DFT results

| formula | symmetry | theory | remark | theoretical min. direct gap [eV] |
|---|---|---|---|---|
| Rb3PmTb2Se6 (rubidium promethium terbium selenide) | C2/m | r2SCAN+rVV10 | 4f levels left out | 2.64 |